Calculated properties

ScHCl (R-3m, No. 166), freestanding sheet, 1 layer thick by N12 => density of states within about 0.2 eV of the Fermi energy 0.223 states/eV per atom
Ni2NdSb2 (P4/nmm, No. 129), (100)-oriented surface, 4.4 Å thick film by DFT-PBEsol => net spin moment 0.7 μ_B/atom
MnSe (Amm2), As substituting for Se (5-fold site), 1 in 12 by DFT-r2SCAN => substitutional energy 1.7 eV
AlMo3W2N6 (P3m1, No. 156), neutral missing Mo atom (VMo) (site 3 of 3), simulation box of 48 atoms by DFT-r2SCAN => density of states within about 0.4 eV of the Fermi energy 0.524 states/eV per atom
NiCo2Mo (I4/mmm, No. 139), neutral missing Ni atom (VNi), simulation box of 32 atoms by DFT-r2SCAN => density of states within about 0.4 eV of the Fermi energy 1.097 states/eV per atom
Ge2ZrTiO6 (R3m), Li substituting for Ge (site 2 of 2), 1 in 6 by DFT-HSE06 => calculated largest energy gap near the Fermi level 1.645 eV, calculated occupied-unoccupied gap 1.133 eV, net spin magnetisation per cell 1 Bohr magnetons, largest local magnetic moment (spin contribution) 0.380 Bohr magnetons
ZnO (I4/m, No. 87), (110)-oriented surface, 11.6 Å thick film by DFT-PBEsol => ionization potential (IP) 5.9 eV; vs observed: ZnO (P63mc): ionisation energy = 7.47 eV (valence band maximum relative to vacuum)
Y3Si (Pnma) by DFT-PBEsol => density of states within about 0.4 eV of the Fermi energy 1.240 states/eV per atom, G_Hill 30.67 GPa, aggregate Young's modulus Y (VRH) 78.15 GPa, ν (Hill average) 0.274, polycrystalline P-wave velocity 4.634 km s⁻¹, polycrystalline transverse sound velocity 2.586 km s⁻¹